First-principles data

| Compound | Space group | Case | Functional | Remark | Result |
|---|---|---|---|---|---|
| monoclinic ZrO2 | P21/c | C on O's site next to interstitial H, charge +1, at a 3-fold site of O, C1 symmetry, local vibrational mode: the 2nd highest of 3, a bend or wag of H across its bond to C | r²SCAN | - | harmonic frequency shift on replacing the defect's hydrogen with deuterium -349.3 1/cm; ν(H)/ν(D) (harmonic, H → D at the defect) 1.341; harmonic isotope shift ν(¹³C) − ν(¹²C) for substitution of the defect C atom -2.9 1/cm; ¹⁶O → ¹⁸O isotope shift of the harmonic frequency for an O atom 1.50 Å from the defect C atom -3.2 1/cm |
| a Ge vacancy near the interface of SiO2 on relaxed Si0.75Ge0.25(001) | - | 7.9 Å into the Si0.75Ge0.25 from interface 1, at a site bonded to 1 Ge + 3 Si | HSE | one site in one model; this method missed its lab check | isotropic Si-29 hyperfine coupling constant of the atom with the largest spin density, charge state -3 -451.5 MHz |
| gas-phase reaction P(OiPr)3 → P(OH)(OiPr)2 + propene | - | - | r2SCAN-D4//PBE0-D3(BJ) | not checked against measurements | ΔH^‡(298 K), single step 212.6 kJ mol⁻¹ |
| bare Mo(110) | - | MoO2Cl2 adsorbed on a full inhibitor layer of trichloro(propyl)silane (bound by Si(nPr)Cl3 → SiC3H7* + 3 Cl*; 2.0 per nm²), less one molecule per cell,, 1.54 nm² cell | rev-vdW-DF2//r2SCAN+rVV10 | not checked against measurements; the inhibitors move aside, over an unknown barrier; the reference layer relaxed to a lower form | molecular adsorption energy (negative if bound) -3.71 eV |
| amorphous In-Zn-O with In:Zn = 1:2 | - | O atom (neighbours Zn at 2.05 Å (which has 4 O), In at 2.14 Å (3 O), In at 2.20 Å (6 O), In at 2.36 Å (6 O); 4.83 Å from the defect) at an O vacancy holding one H (charge 0; as H on metal; the missing O was bonded to 4 Zn; nearest metals Zn at 1.7 Å, Zn at 1.8 Å, Zn at 2.3 Å, Zn at 3.2 Å and Zn at 3.4 Å) | r²SCAN | a learned potential made the glass; this form is never the stable one in HSE06 | l = 0 component of the spin population in the atom's PAW augmentation sphere 0.005 electrons; p contribution to the atom's net spin in its projector augmented-wave (PAW) sphere 0.076 electrons |
| a C dangling bond (backed by three Si, a C adatom over a second-layer C) near the interface of SiO2 on the polar faces of 4H-SiC (model 2) | - | 0.4 Å into the amorphous SiO2 from interface 1, the Si face, (0001), of 4H-SiC against SiO2 | TASK | one site in one model; one charge is only metastable; the same calculation in HSE06 missed its lab check | E_t − E_v (0/-1), 4H-SiC 3.04 eV |
| amorphous oxide with a metal composition of In:Ga:Zn = 4:2:3 | - | Ga atom (bonded to 4 O; 2.88 Å from the defect) at an O vacancy holding two H (charge +2; as one H on metal and a hydroxyl; the missing O was bonded to 3 In; nearest metals In at 2.1 Å, In at 2.5 Å, Zn at 2.8 Å, In at 2.9 Å and Zn at 3.4 Å) | r²SCAN | not checked against measurements; a learned potential made the glass; without the cell's charged background, about 0.2 eV higher per unit of positive charge; with the core hole its sign may differ | initial-state Ga 1s core-level binding energy shift relative to the Ga average in the defect-free film 0.12 eV; defect-induced initial-state shift in the Ga 1s binding energy of the same atom 0.03 eV |
| indium-doped tetragonal Hf0.5Zr0.5O2 (space group P42/nmc) with In on 12.5% of its cation sites and compensating vacancies on 3.12% of its O sites | - | stress-free, one quasi-random Hf14Zr14In4O62 cell | r²SCAN | the same calculation in r2SCAN+rVV10 missed its lab check; the tetragonal cell is distorted, and is tetragonal only on average; the cell is held, and may deform if free; linear only in small fields; functionals disagree widely | average clamped static dielectric constant 32.1; smallest principal component of the clamped static dielectric tensor 22.3; ε_2^S (static, ε_1^S ≤ ε_2^S ≤ ε_3^S, principal values) 33.5; ε_max^S (static, largest principal value) 40.4 |
| amorphous HfO2/amorphous Al2O3 heterostructure | - | Hf atom (bonded to 1 H at 1.90 Å and 7 O at 2.00 to 2.73 Å; bonded to the added H; 1.1 Å into the amorphous HfO2 from the interface) at interstitial H (charge -1; 0.1 Å into the amorphous HfO2 from the interface) in a stack | HSE06 ΔSCF | atoms' shifts narrowly missed their lab check; one small model of the interface; includes a wider rearrangement of the stack; the frozen core made Hf's shifts 21% too large in test molecules | Hf 4f core-level shift relative to the same atom in the defect-free structure -0.65 eV |
| one Cr adatom on free-standing monolayer 1T-PtSe2 with one Pt vacancy | - | where it lands from above | r2SCAN+rVV10 | this method missed its lab check; the atom pulls one of the sheet's from its place | Δz from the sheet mid-plane (positive upward) 0.13 Å |
| 3-layer stack of WSi2N4 in AbBcBbA CaAbAaC AcCbCcA stacking | - | sites lettered from the bottom, anions in capitals | r2SCAN+rVV10 | not checked against measurements | E_b per interface 28.86 meV/Å^2; electrostatic potential of the top vacuum region relative to the bottom one -134.1 mV; OOP 2D polarization (positive when pointing up) -1.187 pC/m |
| c-boron nitride | - | point defect In_B, neutral, 1e20 defects/cm³ | HSE06 (partly with r2SCAN force constants) + T-matrix and Boltzmann transport | the same calculation in r2SCAN missed its lab check; from a small supercell, whose images affect the defect strongly | average phonon-defect scattering rate at 3 THz 3.6 ns⁻¹; average phonon-defect scattering rate at 4 THz 30 ns⁻¹; average phonon-defect scattering rate at 6 THz 550 ns⁻¹; average phonon-defect scattering rate at 8 THz 82 ns⁻¹; average phonon-defect scattering rate at 12 THz 71 ns⁻¹; average phonon-defect scattering rate at 16 THz 110 ns⁻¹ |
| amorphous SiO2 with a surface OH density of 4.1 nm⁻² | - | etch step (*O)3SiF + CF2(g) → (*O)2SiF-CF2-*O (CF2 inserting into the Si-O back bond), at a site with one Si that starts bonded to F at 1.56, O at 1.61, O at 1.62 and O at 1.63 Å, whose 1.61 Å bond breaks, 1.45 nm² cell | r2SCAN+rVV10 | one patch of a glass that a learned potential made; one site of one small amorphous model; the surface is metastable, as it has a lower form | calculated band gap of the thin slab before the reaction step, including surface states 6.18 eV; calculated electronic gap of the thin slab model at the TS geometry, counting surface states 4.44 eV; calculated thin-slab band gap including surface states with the products adsorbed 6.28 eV |
| reaction Ru(chd)(CO)* → Ru(CO)* + chd* on Ru/Si-terminated CsCl-type RuSi(110) | - | chd: 1,3-cyclohexadiene | optB88-vdW//rev-vdW-DF2 | the same calculation in rev-vdW-DF2 missed its lab check; the path may rise further; only an estimate, as no saddle converged | forward barrier E_a,fwd, referenced to the adsorbed reactant 1.54 eV |
| OH-covered monoclinic HfO2(-111) (2.3 terminal OH nm⁻², 2.3 bridging OH nm⁻²) | - | band of the Hf-Cl stretch of Cl bonded to Hf (one mode per cell) at the reacting site after the step (O)2HfCl2* + H2O → (O)2HfCl(OH)* + HCl (earlier: HfCl4 binds at O-H and loses Cl as HCl, then the grafted group loses Cl as HCl to another O-H), 1.3 nm² cell | GGA-PBEsol | such values missed their lab check in r2SCAN+rVV10; the product may have lower forms; less sure, as it couples to atoms that were held | ω_harm 363 1/cm |
| the 180° domain wall on (010) in polar orthorhombic (Pca21) Hf0.375Zr0.625O2 | - | with the tetragonal pattern kept and the polar layers in register, one random arrangement of 216 sites | LDA on r2SCAN+rVV10 geometries | not checked against measurements | DW energy 387 mJ/m²; mean barrier for the wall to move one step, held flat (with oxygen staying in its cation tetrahedron) 22 mJ/m² |
| dissociation of adsorbed cyclo[CH(SiH2)CHCHCHCH] into adsorbed Cp and SiH2 on the Si-terminated (112) surface of tetragonal MoSi2 | - | - | harmonic transition-state theory on r2SCAN+rVV10//rev-vdW-DF2 | the same calculation in rev-vdW-DF2 missed its lab check on barriers; the surface itself rearranges; no saddle, as the path falls straight to the products | log10(k_f/s⁻¹) at 200 °C 3.9; log10(k_f/s⁻¹) at 300 °C 5.9; log10(k_f/s⁻¹) at 400 °C 7.3; log10 of the reverse rate constant in s⁻¹ at 300 °C, per site at unit coverages 7.1 |
| bare Si(001)-2×1 | - | gain peak (mostly the symmetric Si-H stretch of SiH3 bonded to Ge) in the infrared difference spectrum (after less before, reacting groups only, field normal to the surface, 20 cm-1 line width) of the step SiH4(g) → SiH3* + H* (at neighbouring atoms of two dimers in one row (bare Ge and bare Ge)), 2.4 nm² cell | r2SCAN+rVV10 | the product may have lower forms | ω_harm 2207 1/cm |
| gaseous P(NMe2) | - | - | PBE0-D3(BJ) | - | magnitude of the dipole moment 2.87 D; E_HOMO -5.14 eV; calculated frontier orbital energy gap 3.15 eV; zero-point energy (ZPE) 217.1 kJ mol⁻¹; standard molar entropy at 298 K 299 J/(mol K); harmonic wavenumber of the most intense infrared absorption 3020 1/cm |
| monoclinic IGZO (InGaZnO4) | P2/m, no. 10 | point defect S_O, Ga and Zn ordered in rows, charge +1, spin 1/2, on the O site with 2 Ga and 2 Zn at a mean 2.03 Å, about Cs symmetry, nucleus: In with 6 O at 2.12 to 2.26 Å, 3.38 Å from the atom with the most spin | DD-PBE0 on HSE06 geometries | this charge is never the stable one | indium-115 quadrupole coupling constant eQV_zz/h 168 MHz; ∫(ρ↑ − ρ↓) dV over the atom's Voronoi cell -0.002 electrons |
| an extra Rh atom in amorphous W36Si14N50 | - | relaxed from the largest voids, mean over sites | r²SCAN | a learned potential made the glass | atoms-in-molecules (AIM) charge on Rh in its relaxed site -0.23 e; Bader volume of Rh at rest 18.3 Å3; magnetic moment on Rh at its relaxed site 0.0 μ_B; separation of the rhodium atom from its closest neighbor in the relaxed state 2.13 Å |
| gas-phase reaction [Ba(NMe2)2]2 → 2 Ba(NMe2)2 | - | - | a collision-limit estimate on r2SCAN-D4//PBE0-D3(BJ) | not checked against measurements | log10 k_∞ (s⁻¹), upper bound, 200 °C -3.5; log10 k_∞ (s⁻¹), upper bound, 300 °C 0.4; log10 k_∞ (s⁻¹), upper bound, 400 °C 3.2 |
| amorphous oxide with a metal composition of In:Ga:Zn = 5:1:3 | - | O atom (bonded to 1 In, 1 Ga and 2 Zn at 1.93 to 2.21 Å), defect-free, quenched sample 3 | HSE06 on r2SCAN geometries | such values missed their lab check; a learned potential made the glass | ¹⁷O QCC (C_Q) 2.12 MHz |
| amorphous In-Zn-O with In:Zn = 1:3 | - | O atom (bonded to 4 Zn at 1.94 to 1.98 Å), defect-free, quenched sample 1 | r²SCAN | such values missed their lab check; a learned potential made the glass | ¹⁷O QCC (C_Q) 3.02 MHz; quadrupolar asymmetry parameter η_Q 0.48 |
| amorphous In-Ga-O with In:Ga = 1:2 | - | Ga atom (neighbours O at 1.88, 1.90, 1.94 and 2.13 Å; nearest metal In at 3.00 Å; 1.93 Å from the defect) at an O vacancy (charge +1; the missing O was bonded to 1 In and 2 Ga; nearest metals Ga at 1.5 Å, Ga at 1.9 Å, In at 2.4 Å, Ga at 3.5 Å and Ga at 3.5 Å) | r²SCAN | not checked against measurements; a learned potential made the glass; this method's Ga and In couplings were 30 to 70% too small in two measured radicals; the isotropic part lacks core polarization; this form is never the stable one in HSE06 | isotropic hyperfine parameter for ⁶⁹Ga 501 MHz; smallest-magnitude principal value of the ⁶⁹Ga hyperfine tensor 469 MHz; principal ⁶⁹Ga hyperfine coupling constant of intermediate magnitude 472 MHz; principal value of A(⁶⁹Ga) with the largest magnitude 563 MHz |
| tetragonal tantalum arsenide (TaAs) | I41md, no. 109 | freestanding nanowire (growth direction [110], diameter 1.28 nm), 36 atoms per repeat, as Ta18As18, 300 K, current along the wire | RPBE on rescaled r2SCAN geometries | not checked against measurements; partly reconstructed from the ideal cut; the k-mesh may miscount a channel | ballistic conductance for a Fermi level shift of -0.2 eV 4.96 G₀; ballistic conductance for a Fermi level shift of -0.1 eV 4.51 G₀; ballistic conductance for a Fermi level shift of +0.1 eV 4.07 G₀; ballistic conductance for a Fermi level shift of +0.2 eV 3.33 G₀ |
| an isolated pair of neutral S and I atoms | - | lowest electronic state found, classical scattering by the repulsive part of the potential, by centre-of-mass energy | scalar-relativistic ωB97M-V | not checked against measurements | σ_MT(E = 100 eV) 4.61 Å²; σ_MT(E = 300 eV) 2.72 Å²; σ_MT(E = 1000 eV) 1.36 Å²; σ_MT(E = 3000 eV) 0.650 Å² |
| Si3Ge (P-4m2) with 4.17% of the Si atoms replaced by P (1.5×10²¹ cm⁻³) | - | ordered alloy, periodic array of neutral dopants, site beside 4 Si, at the undoped r2SCAN lattice, site symmetry -42m, no spin-orbit coupling | HSE06 on r2SCAN geometries | this method missed its lab check; another form is close in energy, and other methods may prefer it | Drude effective mass of the dopant-free host with as many conduction electrons, modelled with rigid bands 0.446 m₀; bare plasma energy for the same number of electrons in the rigid bands of the undoped host 2.16 eV |
| clean Cu(111) surface | - | RuO4 adsorbed on a full inhibitor layer of iodoethane (bound by EtI → C2H5* + I*; 2.7 per nm²), 1.48 nm² cell | transition-state theory on rev-vdW-DF2//r2SCAN+rVV10 | not checked against measurements; with estimated vibrations | E_a(molecular desorption, 250 °C) in the Arrhenius rate law 2.16 eV; log10 of the molecular desorption rate constant in s⁻¹ at 150 °C -8.8; log10 of the molecular desorption rate constant in s⁻¹ at 250 °C -3.8; log10 of the molecular desorption rate constant in s⁻¹ at 350 °C -0.5 |
| free-standing (111) slab of polar orthorhombic (Pca21) Hf0.5Zr0.5O2 with 5 cation layers | - | polar axis c, Hf and Zr in alternate planes, with 6 H2O taken up on each face per 45 Å² cell | r2SCAN+rVV10 | this method missed its lab check; includes the effect of the field from its faces' net charge | binding energy per adsorbed H2O relative to the pristine film (negative for favorable binding) -1.113 eV |
| α-alumina | R-3c, no. 167 | point defect C_i, net spin 1 μB at charge +1 and 0 μB at charge 0, in a metastable form at charge +1 | DD-r2SCAN | one charge is never the lowest (negative U); a lower electronic state was found; such values missed their lab check | lattice relaxation energy in charge state +1, starting from the relaxed structure of charge state 0 1.55 eV; dimensionless Huang–Rhys coupling constant S for the defect relaxing in charge state +1 from its charge 0 geometry 19; effective phonon energy ħΩ in charge state +1, along the +1/0 configuration coordinate 75 meV; lattice relaxation energy in charge state 0, starting from the relaxed structure of charge state +1 1.60 eV; dimensionless Huang–Rhys coupling constant S for the defect relaxing in charge state 0 from its charge +1 geometry 20; effective phonon energy ħΩ in charge state 0, along the +1/0 configuration coordinate 75 meV |
| regular Al-O bond near the interface of Al2O3 on Ga-terminated GaAs(001) | - | 1.2 Å into the amorphous Al2O3 from interface 1, the upper cation-terminated (001) face of GaAs against Al2O3, total charge 0, reaction: Al-O + HF → Al-F + H-O | r2SCAN+rVV10 | one path at one site in one model; the bonds that change differ from those named; may include a change elsewhere in the stack; not checked against measurements | reverse activation energy 1.56 eV |